Computed values

amorphous In-Ga-Zn oxide (In:Ga:Zn = 2:1:1), defect-free, quenched sample 7; r2SCAN ΔSCF (remark: such values missed their lab check; a learned potential made the glass); shift in the average binding-energy separation (O 1s minus In 3d) with respect to crystalline In2O3 -0.01 eV; avg. O 1s − Ga 2p BE separation shift (sample minus β-Ga2O3 crystal) -0.38 eV; shift in the average binding-energy separation (O 1s minus Zn 2p) with respect to crystalline ZnO -0.42 eV